Mo0.733W0.267B [Cmcm, orthorhombic], disordered solid solution | DFT (r2SCAN) | mixing energy -5.6 meV/atom | regular-solution coefficient of the mixing energy -0.057 eV per shared site | crystallographic density Dx 10.48 g/cc | (V − V_Vegard)/V_Vegard 0.0 %
Cu0.5Ag1.5O [Pn-3m], random alloy | DFT (r2SCAN) | mixing energy -11.3 meV/atom | regular-solution coefficient of the mixing energy -0.091 eV per shared site | crystallographic density Dx 7.03 g/cc | (V − V_Vegard)/V_Vegard 0.0 %
Lu0.5Sc0.5VO4 [I41/amd], random alloy | DFT (r2SCAN) | mixing energy 4.6 meV/atom | regular-solution coefficient of the mixing energy 0.111 eV per shared site | crystallographic density Dx 5.09 g/cc | (V − V_Vegard)/V_Vegard 0.1 %
Cu2CdSnTe3.6S0.4 [I-42m, tetragonal], disordered solid solution | r²SCAN+rVV10 | mixing energy 11.1 meV/atom | regular-solution coefficient of the mixing energy 0.246 eV per shared site | crystallographic density Dx 6.00 g/cc | (V − V_Vegard)/V_Vegard -0.1 %
Ti3.667V1.333Te4 [I4/m, tetragonal], disordered solid solution | DFT (r2SCAN) | mixing energy 4.8 meV/atom | regular-solution coefficient of the mixing energy 0.044 eV per shared site | crystallographic density Dx 6.01 g/cc | (V − V_Vegard)/V_Vegard 1.2 %
In2Se2.778O0.222 [P61], random alloy | r²SCAN+rVV10 | mixing energy 14.4 meV/atom | regular-solution coefficient of the mixing energy 0.350 eV per shared site | crystallographic density Dx 5.39 g/cc | (V − V_Vegard)/V_Vegard -0.2 %
SnS0.375Te0.625 [Pnma, orthorhombic], disordered solid solution | r²SCAN+rVV10 | mixing energy 24.1 meV/atom | regular-solution coefficient of the mixing energy 0.206 eV per shared site | crystallographic density Dx 5.89 g/cc | (V − V_Vegard)/V_Vegard 1.6 %
Cu2Cd0.25Mn0.75GeS4 [Pmn21, orthorhombic], disordered solid solution | DFT (r2SCAN) | mixing energy 1.0 meV/atom | regular-solution coefficient of the mixing energy 0.043 eV per shared site | net magnetic spin moment μ_spin 0.00 μB per atom | crystallographic density Dx 4.29 g/cc | (V − V_Vegard)/V_Vegard 0.0 %
Cu2V0.5As1.5O7 [C2/c, monoclinic], disordered solid solution | DFT (r2SCAN) | mixing energy -0.5 meV/atom | regular-solution coefficient of the mixing energy -0.014 eV per shared site | net magnetic spin moment μ_spin 0.00 μB per atom | crystallographic density Dx 4.45 g/cc | (V − V_Vegard)/V_Vegard 0.3 %
Mo0.5Sn0.5Ni3 [Pmmn, orthorhombic], disordered solid solution | DFT (r2SCAN) | mixing energy 20.6 meV/atom | regular-solution coefficient of the mixing energy 0.330 eV per shared site | crystallographic density Dx 9.78 g/cc | (V − V_Vegard)/V_Vegard 0.0 %
Sc0.5Hf0.5Ru [Pm-3m, cubic], disordered solid solution | DFT (r2SCAN) | mixing energy -48.7 meV/atom | regular-solution coefficient of the mixing energy -0.390 eV per shared site | crystallographic density Dx 10.68 g/cc | (V − V_Vegard)/V_Vegard -0.2 %
Mn0.233Sc0.767Ni [Pm-3m], random alloy | DFT (r2SCAN) | mixing energy 31.2 meV/atom | regular-solution coefficient of the mixing energy 0.349 eV per shared site | net magnetic spin moment μ_spin 0.56 μB per atom | crystallographic density Dx 5.94 g/cc | (V − V_Vegard)/V_Vegard 0.1 %
MoSe0.5S1.5 [P63/mmc, hexagonal], disordered solid solution | r²SCAN+rVV10 | mixing energy 1.5 meV/atom | regular-solution coefficient of the mixing energy 0.012 eV per shared site | crystallographic density Dx 5.41 g/cc | (V − V_Vegard)/V_Vegard 0.5 %
Ir0.746Al0.254 [Fm-3m], random alloy | DFT (r2SCAN) | mixing energy -364.0 meV/atom | regular-solution coefficient of the mixing energy -1.921 eV per shared site | crystallographic density Dx 17.67 g/cc | (V − V_Vegard)/V_Vegard -3.4 %
GdV0.25Al0.75O3 [Pnma], random alloy | r²SCAN+U | mixing energy 9.4 meV/atom | regular-solution coefficient of the mixing energy 0.251 eV per shared site | net magnetic spin moment μ_spin 1.30 μB per atom | crystallographic density Dx 7.41 g/cc | (V − V_Vegard)/V_Vegard 0.2 %
Cd0.625Rh0.375Se [P63mc, hexagonal], disordered solid solution | r²SCAN+rVV10 (remark: The cell didn't keep the structure that is given, since its atoms moved up to 0.9 Å from their sites, so its values are those of a distorted form) | mixing energy 118.3 meV/atom | regular-solution coefficient of the mixing energy 1.010 eV per shared site | net magnetic spin moment μ_spin 0.02 μB per atom | crystallographic density Dx 6.41 g/cc | (V − V_Vegard)/V_Vegard -2.4 %
CaFe0.5Mg0.5Si2O6 [C2/c, monoclinic], disordered solid solution | r²SCAN+U | mixing energy 0.7 meV/atom | regular-solution coefficient of the mixing energy 0.028 eV per shared site | crystallographic density Dx 3.46 g/cc | (V − V_Vegard)/V_Vegard 0.0 %
Sr0.5Ba0.5Cu2Ga [R-3m, rhombohedral], disordered solid solution | DFT (r2SCAN) | mixing energy 3.3 meV/atom | regular-solution coefficient of the mixing energy 0.052 eV per shared site | crystallographic density Dx 5.93 g/cc | (V − V_Vegard)/V_Vegard 0.2 %
Hf1.25Y3.75Ge4 [Pnma], random alloy | DFT (r2SCAN) (remark: The cell didn't keep the structure that is given, since it was strained by 6%, so its values are those of a distorted form) | mixing energy 40.0 meV/atom | regular-solution coefficient of the mixing energy 0.384 eV per shared site | net magnetic spin moment μ_spin 0.00 μB per atom | crystallographic density Dx 6.90 g/cc | (V − V_Vegard)/V_Vegard 0.0 %
Gd1.75Bi0.25Sn2O7 [Fd-3m], random alloy | DFT (r2SCAN) | mixing energy -1.0 meV/atom | regular-solution coefficient of the mixing energy -0.052 eV per shared site | net magnetic spin moment μ_spin 0.00 μB per atom | crystallographic density Dx 7.77 g/cc | (V − V_Vegard)/V_Vegard 0.0 %
Cu2ZnSiSe1.5S2.5 [Pmn21, orthorhombic], disordered solid solution | DFT (r2SCAN) | mixing energy 8.0 meV/atom | regular-solution coefficient of the mixing energy 0.069 eV per shared site | crystallographic density Dx 4.56 g/cc | (V − V_Vegard)/V_Vegard -0.1 %
Co0.5Ni1.5B [I4/mcm, tetragonal], disordered solid solution | DFT (r2SCAN) | mixing energy 21.2 meV/atom | regular-solution coefficient of the mixing energy 0.169 eV per shared site | net magnetic spin moment μ_spin 0.25 μB per atom | crystallographic density Dx 8.31 g/cc | (V − V_Vegard)/V_Vegard 0.1 %
YGe0.75Co0.25 [Cmcm, orthorhombic], disordered solid solution | DFT (r2SCAN) | mixing energy 21.1 meV/atom | regular-solution coefficient of the mixing energy 0.225 eV per shared site | crystallographic density Dx 5.83 g/cc | (V − V_Vegard)/V_Vegard 1.1 %
Cd0.743Mg0.257Se [F-43m], random alloy | r²SCAN+rVV10 | mixing energy 1.6 meV/atom | regular-solution coefficient of the mixing energy 0.016 eV per shared site | crystallographic density Dx 5.05 g/cc | (V − V_Vegard)/V_Vegard -0.1 %
Cu2Zn0.25Fe0.75SnS4 [I-42m], random alloy | DFT (r2SCAN) | mixing energy -0.3 meV/atom | regular-solution coefficient of the mixing energy -0.014 eV per shared site | net magnetic spin moment μ_spin 0.00 μB per atom | crystallographic density Dx 4.55 g/cc | (V − V_Vegard)/V_Vegard -0.1 %
Pb0.244Ca0.756Se [Fm-3m, cubic], disordered solid solution | r²SCAN+rVV10 | mixing energy 14.3 meV/atom | regular-solution coefficient of the mixing energy 0.155 eV per shared site | crystallographic density Dx 4.98 g/cc | (V − V_Vegard)/V_Vegard 0.6 %
La0.125Bi0.875VO4 [I41/amd, tetragonal], disordered solid solution | DFT (r2SCAN) | mixing energy 1.4 meV/atom | regular-solution coefficient of the mixing energy 0.076 eV per shared site | crystallographic density Dx 6.04 g/cc | (V − V_Vegard)/V_Vegard 0.0 %
YTi0.375V0.625O3 [Pnma, orthorhombic], disordered solid solution | r²SCAN+U | mixing energy -6.9 meV/atom | regular-solution coefficient of the mixing energy -0.148 eV per shared site | net magnetic spin moment μ_spin 0.32 μB per atom | crystallographic density Dx 5.42 g/cc | (V − V_Vegard)/V_Vegard 0.2 %
In4.5Ga2.5Te10 [R32, rhombohedral], disordered solid solution | r²SCAN+rVV10 | mixing energy 3.4 meV/atom | regular-solution coefficient of the mixing energy 0.036 eV per shared site | crystallographic density Dx 5.55 g/cc | (V − V_Vegard)/V_Vegard 0.2 %
Cu2.25Ag0.75PSe4 [Pmn21, orthorhombic], disordered solid solution | DFT (r2SCAN) | mixing energy 13.4 meV/atom | regular-solution coefficient of the mixing energy 0.191 eV per shared site | crystallographic density Dx 5.53 g/cc | (V − V_Vegard)/V_Vegard 0.4 %
Ba2Y0.75Tm0.25RuO6 [Fm-3m, cubic], disordered solid solution | DFT (r2SCAN) | mixing energy 0.2 meV/atom | regular-solution coefficient of the mixing energy 0.010 eV per shared site | net spin magnetization excluding the 4f contribution 0.00 μB per atom | crystallographic density Dx 6.66 g/cc | (V − V_Vegard)/V_Vegard -0.1 %
Zn0.943Pb0.057Se [F-43m, cubic], disordered solid solution | DFT (r2SCAN) | mixing energy 22.4 meV/atom | regular-solution coefficient of the mixing energy 0.832 eV per shared site | crystallographic density Dx 5.39 g/cc | (V − V_Vegard)/V_Vegard -0.4 %